We ran r²SCAN+U on monoclinic GdGeMnO$_6$Sr [No. 4] and found that its enthalpy of formation is -2.75 eV/atom.
When TaIr [Cmcm] is calculated with r²SCAN, the enthalpy of formation is -0.65 eV/atom.